Calculated properties

| Compound | Symmetry | Theory | Result |
|---|---|---|---|
| hexagonal GdMn3B2 | P6/mmm | DFT-r2SCAN | formation energy -0.30 eV per atom |
| hexagonal WBe2C2 | P6_3/mmc | DFT-r2SCAN | density 9.29 g/cm³; energy above competing phases 28 meV/atom; cohesive energy 6.37 eV/atom |
| NaGaH4 | Cmcm | DFT-HSE06 | calculated least direct gap 5.81 eV |
| orthorhombic TmCuS2 | Pnma | r2SCANh | density 6.16 g/cm³; energy above competing phases -15 meV/atom |